| Crystal | Symmetry | System | Theory | Remark | Result |
|---|---|---|---|---|---|
| monoclinic PtSnHfSe₆ | Cm | neutral interstitial hydrogen atom, vs. pure elements, 27 atoms/cell | rVV10 | - | defect formation energy 0.71 eV |
| orthorhombic Al₂In₃N₂P₃ | Imm2 | - | r²SCAN | - | enthalpy of formation -0.37 eV per atom |
| rhombohedral SrLi₄As₂ | R-3m | sulfur on the arsenic site, sublattice concentration 1/14 | HSE | doubtful: it includes the strain energy of another functional's geometry | substitutional energy -0.30 eV |
| tetragonal Al₄CuTi₅ | P4/mmm | (101) slab, 11.1 Å thick | HSE | - | E_vac − E_F 3.68 eV |
| rhombohedral HfAs | R3m | neutral hafnium vacancy (site 1 of 2), 28-site supercell | r²SCAN | - | density of electronic states g(E) within roughly 0.4 eV on either side of the Fermi level 0.376 states/eV per atom |
| tetragonal AlCuCoTa | P4mm | (110) slab, 8.0 Å thick | r²SCAN | - | calculated band gap 0.00 eV |
| SiGe3S8 | P1 | - | r2SCAN+D3(BJ) | - | reciprocal of the direction-averaged inverse hole effective mass 1.456 m_0; G_Hill 9.32 GPa; Young's modulus (Voigt–Reuss–Hill average) 23.68 GPa; energy of mixing ΔE_mix (reference states: SiS₂ and GeS₂, both in space group P21/c) 0.796 meV per atom; Poisson's ratio (Hill) 0.270 |
| La3Al3TlSn2 | Cm | - | r²SCAN | - | mean atomic volume 27.3 Å³/atom |
| trigonal Zn₃HgCd₄Se₈ | P3m1 | neutral cadmium vacancy (site 4 of 4), 48-site supercell | HSE | doubtful: a missing or small moment may come from starting with too little spin, or none | calculated max. energy gap near E_F 0.934 eV; M_tot per cell 0.000 Bohr magnetons; maximum site-projected spin moment 0.000 Bohr magnetons |
| Sr2Rh4PdSb3 | P-4m2 | neutral Rh vacancy (site 3 of 3), 30-atom cell, from the pure elements | HSE | doubtful: it includes the strain energy of another functional's geometry | defect formation energy -0.04 eV |
| Mg3Y3PtSi2 | P-62m | neutral Pt-on-Mg antisite, 27-atom cell, from the pure elements | OFR2 | doubtful: it includes the strain energy of another functional's geometry | defect formation energy -0.66 eV |
| tetragonal Sn₂Ni₄Ca | I4/mcm | - | CHGNet 0.3.0 (machine-learned potential) | - | mean atomic volume 16.6 Å³/atom |
| 3R beta-CuCNS | R3m | Sb substituting for S, 1 in 8 | GGA-PBEsol | - | substitutional energy 1.86 eV |
| tetragonal ZnCu₂Br₄ | I-42m | - | EV93 | - | calculated band gap 1.59 eV |
| Cs2GeBr6 | Fm-3m | neutral Br-on-Ge antisite, 36-atom cell, from the pure elements | MACE-MPA-0 (machine-learned potential) | - | defect formation energy 3.54 eV |
| orthorhombic Al₄InZn₃Sr₂ | C222 | gallium on the zinc site (4-fold site), sublattice concentration 1/9 | HSE | doubtful | substitutional energy -0.19 eV |
| cubic Cu₃Ba₄O₆Se | Im-3m | neutral oxygen self-interstitial, 28-site supercell | r²SCAN | - | density of electronic states g(E) within roughly 0.4 eV on either side of the Fermi level 0.151 states/eV per atom |
| hexagonal AuCuO₂ | P6₃/mmc | - | HSE | - | density of electronic states g(E) within roughly 0.4 eV on either side of the Fermi level 0.183 states/eV per atom; spin polarization P close to the Fermi level -9.92 %; maximum site-projected spin moment 1.000 Bohr magnetons |
| triclinic Hf₃Ba₃As₂P₄ | P-1 | - | r²SCAN | - | average nearest-neighbor distance around P (CN = 3) 2.685 Å |
| hexagonal Pb₂KC₂O₆F | P6₃/mmc | - | vdW-DF-C09 | - | reciprocal of the direction-averaged inverse hole effective mass 2.932 m_0 |
| orthorhombic WB | - | phosphorus on the boron site, dopant: P, 25% | GGA-PBEsol | - | density of electronic states g(E) within roughly 0.4 eV on either side of the Fermi level 0.421 states/eV per atom |
| Co2V2O7 | C2/m | - | r2SCAN+rVV10 | doubtful: it includes the strain energy of another functional's geometry | enthalpy of formation -2.06 eV per atom |
| rhombohedral ZnGaInO₄ | R3m | iridium on the gallium site, sublattice concentration 1/4 | HSE | doubtful: it includes the strain energy of another functional's geometry | substitutional energy 5.66 eV |
| tetragonal Ga₄CoSc₅ | P4/mmm | (110) slab, 4.5 Å thick | GGA-PBEsol | - | density of electronic states g(E) within roughly 0.2 eV on either side of the Fermi level 0.938 states/eV per atom; maximum site-projected spin moment 0.000 Bohr magnetons |